C20H10Br2N2 (C2/c) was studied in r2SCAN+rVV10 shifted to the HSE06 gap, where its computed onset–gap separation (E_onset − E_gap) equals 0.02 eV, its E_onset (direct absorption, α = 10/μm) equals 2.87 eV, its α_dir(589 nm) equals 0.00 per μm and its limiting efficiency of a 0.5-micrometre-thick solar cell based on the direct absorption spectrum equals 12.8 %.